Ni_Mo in free-standing monolayer 2H-MoSe2 / HSE06 hybrid DFT (remark: may be a broken-symmetry spin state; such sites, shapes and spins missed their lab check) / N_↑ − N_↓ (q = -2): 0.0 μ_B
V_O + 2 N (replacing 2 O beside the vacancy) near the a-InGaZnO4/a-SiO2 interface (model no. 2), z = 0.4 Å into amorphous SiO2, with z = 0 at interface 1 / HSE06 hybrid DFT (remark: one site in one model) / total spin magnetic moment (q = +1): 1 μ_B / Hirshfeld spin on the main spin-bearing atom, N, q = +1: 0.72 μ_B
O vacancy with extra NH, near the a-Al2O3/a-InGaZnO4 interface, z = 0.7 Å into amorphous InGaZnO4, with z = 0 at interface 2 / HSE06 hybrid DFT (remark: one site in one model; the passivant doesn't stay bonded at the defect) / total spin magnetic moment (q = +3): 1 μ_B / Hirshfeld spin on the main spin-bearing atom, N, q = +3: 0.63 μ_B
an O vacancy near the interface of amorphous ZrO2 on amorphous Al2O3, 1.1 Å into the amorphous Al2O3 from interface 2, at a site bonded to 2 Al + 1 Zr / HSE06 hybrid DFT (remark: one site in one model) / total spin magnetic moment (q = +1): 1 μ_B / shortest Al-Al distance across the vacancy in charge state +1: 2.71 Å / Hirshfeld spin on the main spin-bearing atom, Al, q = +1: 0.22 μ_B
Si vacancy near the interface of SiO2 on 4H-SiC(11-20), 4-fold C-coordinated site in 4H-SiC, 6.8 Å away from interface 2 / HSE06 hybrid DFT (remark: one site in one model) / total spin magnetic moment (q = -4): 0.00 μ_B / shortest C-C distance across the vacancy in charge state -4: 3.37 Å
atomic bromine (one atom) on a freestanding monolayer h-BN nanosheet with a single N-site vacancy, through-sheet diffusion saddle point, relaxed defect differs above and below, one side chosen as upper / HSE06-D3(BJ) on r²SCAN+rVV10 geometries / total magnetic moment μ_tot (spin contribution): 2 μ_B / calculated E_gap(Γ) for a sheet supercell of 71 atoms: 2.46 eV
an O vacancy near the interface of amorphous HfO2 on amorphous SiO2, 5.5 Å into the amorphous HfO2 from interface 1, at a site bonded to 3 Hf / HSE06 hybrid DFT (remark: one site in one model) / total spin magnetic moment (q = +2): 0.00 μ_B / shortest Hf-Hf distance across the vacancy in charge state +2: 3.24 Å
interstitial hydrogen close to the interface of SiO2 with the (001) face of silicon (model 2), 1.9 Å from interface 2 into the Si, q = +1: bonded to 2 Si, q = -1: bonded to 1 Si / HSE06 hybrid DFT (remark: one site in one model) / total spin magnetic moment (q = -1): 0.00 μ_B / d(H–Si), shortest bond of the H atom, q = -1: 1.547 Å / IAO-based partial atomic charge on H at total charge -1: -0.20 e
N vacancy with added O near the interface of SiO2 on the polar faces of GaN, d = 1.3 Å into GaN, interface 1: Ga-polar GaN(0001)/SiO2 / HSE06 hybrid DFT (remark: one site in one model) / total spin magnetic moment (q = 0): 1 μ_B / d(O–Ga), shortest bond of the O atom, q = 0: 1.976 Å / IAO-based partial atomic charge on O at total charge 0: -0.71 e / Hirshfeld spin on the main spin-bearing atom, Ga, q = 0: 0.53 μ_B
an O vacancy near the interface of HfO2/SiO2 on Si(001), 1.6 Å into the amorphous HfO2 from interface 2, the first interface of SiO2 with HfO2, at a site bonded to 3 Hf / HSE06 hybrid DFT (remark: one site in one model; the defect moves or rebonds away from this site) / total spin magnetic moment (q = 0): 0.00 μ_B / shortest Hf-Hf distance across the vacancy in charge state 0: 3.82 Å
Se vacancy with added 2 H near the interface of amorphous HfO2 on monolayer WSe2, z = 1.6 Å into the WSe2 monolayer, with z = 0 at interface 1 / HSE06+D3(BJ) (remark: one site in one model) / total spin magnetic moment (q = -4): 0.00 μ_B
one C atom on free-standing monolayer h-BN with a divacancy, at the transition state for passing through / r²SCAN+rVV10 (remark: the top is a crossing of two spin states, not a saddle) / total magnetic moment μ_tot (spin contribution): 2 μ_B
Sn_Zn + H near the interface of amorphous Al2O3 on amorphous InGaZn4O7, z = 6.8 Å into amorphous InGaZn4O7, with z = 0 at interface 1 / HSE06 hybrid DFT (remark: one site in one model) / total spin magnetic moment (q = +1): 0.00 μ_B
interstitial O near the interface of amorphous Al2O3 on bixbyite In2O3(001), 1.9 Å into the amorphous Al2O3 from interface 2, bonded to 2 Al + 1 In at charge +2, bonded to 4 Al at charge -2 / HSE06 hybrid DFT (remark: one site in one model) / total spin magnetic moment (q = -2): 0.00 μ_B / d(O–Al), shortest bond of the O atom, q = -2: 1.78 Å / IAO-based partial atomic charge on O at total charge -2: -0.88 e
V_Si near the interface of Si0.5Ge0.5 grown pseudomorphically on Si(001), z = 0.7 Å into Si0.5Ge0.5, with z = 0 at interface 1, site surrounded by 2 Ge and 2 Si nearest neighbours / HSE06 hybrid DFT (remark: one site in one model) / total spin magnetic moment (q = 0): 0.00 μ_B / shortest Si-Si distance across the vacancy in charge state 0: 2.82 Å
Br-for-N substitution in a suspended h-BN monolayer / HSE06 hybrid DFT (remark: such sites, shapes and spins missed their lab check) / N_↑ − N_↓ (q = 0): 0.0 μ_B / shortest Br–B interatomic distance at charge 0: 1.99 Å / Bader net charge on bromine in charge state 0: -0.63 e / N_↑ − N_↓ (q = -1): 1 μ_B / shortest Br–B interatomic distance at charge -1: 2.06 Å / Bader net charge on bromine in charge state -1: -0.66 e
dangling bond on a Ga atom back-bonded to two As and one O, near the interface between Al2O3 and GaAs(001) terminated by Ga, 0.7 Å from interface 1 into the GaAs, whose upper (001) face is cation-terminated and abuts Al2O3 / HSE06 hybrid DFT (remark: one site in one model) / total spin magnetic moment (q = -1): 0.00 μ_B / d(Ga–O), shortest bond of the Ga atom, q = -1: 2.257 Å / IAO-based partial atomic charge on Ga at total charge -1: 0.14 e
•As≡Ga3 center near the interface of HfO2 on GaAs(110), 1.1-Å depth in GaAs relative to interface 2, where the lower (110) face of GaAs meets HfO2 / HSE06 hybrid DFT (remark: one site in one model) / total spin magnetic moment (q = +1): 0.00 μ_B / d(As–O), shortest bond of the As atom, q = +1: 1.988 Å / IAO-based partial atomic charge on As at total charge +1: 0.28 e
silicon atom replacing selenium in a free-standing 1T-PtSe2 monolayer / HSE06 hybrid DFT (remark: such sites, shapes and spins missed their lab check) / N_↑ − N_↓ (q = +1): 1 μ_B / shortest Si–Pt interatomic distance at charge +1: 2.26 Å / Bader net charge on silicon in charge state +1: 1.81 e / N_↑ − N_↓ (q = 0): 0.0 μ_B / shortest Si–Pt interatomic distance at charge 0: 2.28 Å / Bader net charge on silicon in charge state 0: 1.85 e
O vacancy near the interface of Hf0.5Zr0.5O2/SiO2 on Si(001), 0.9 Å into the amorphous Hf0.5Zr0.5O2 from interface 3, the second interface of SiO2 with Hf0.5Zr0.5O2, at a site bonded to 1 Si + 2 Zr / HSE06 hybrid DFT (remark: one site in one model) / total spin magnetic moment (q = -1): 1 μ_B / min. Si-Zr distance across vacancy (charge state -1): 2.98 Å / Hirshfeld spin on the main spin-bearing atom, Zr, q = -1: 0.49 μ_B
H interstitial near the interface of pseudomorphic Al0.25Ga0.75N with GaN(0001), depth 5.3 Å in GaN from interface 1 between Ga-face (0001) GaN and Al0.25Ga0.75N, coordinated by 1 N at q = +1, by 3 Ga at q = -1 / HSE06 hybrid DFT (remark: one site in one model) / total spin magnetic moment (q = -1): 0.00 μ_B / d(H–Ga), shortest bond of the H atom, q = -1: 1.832 Å / IAO-based partial atomic charge on H at total charge -1: -0.25 e
oxygen vacancy (V_O) in the vicinity of the Al2O3/Al0.25Ga0.75N(0001) interface, 3.2 Å from the N-face Al0.25Ga0.75N (000-1) interface (interface 2) into the amorphous Al2O3, bonded to 3 Al / HSE06 hybrid DFT (remark: one site in one model) / total spin magnetic moment (q = 0): 0.00 μ_B / shortest Al-Al distance across the vacancy in charge state 0: 3.13 Å
V_O near the interface of HfO2/SiO2 on Si0.5Ge0.5(001) pseudomorphically strained to Si, 2.2 Å into the amorphous SiO2 from interface 1, the upper (001) face of Si0.5Ge0.5 against SiO2, at a site bonded to 2 Si / HSE06 hybrid DFT (remark: one site in one model) / total spin magnetic moment (q = 0): 0.00 μ_B / shortest Si-Si distance across the vacancy in charge state 0: 2.51 Å
V_O–2H complex near the interface of a-Al2O3 on a-SiO2, z = 2.1 Å into amorphous Al2O3, with z = 0 at interface 1 / HSE06 hybrid DFT (remark: one site in one model) / total spin magnetic moment (q = 0): 0.00 μ_B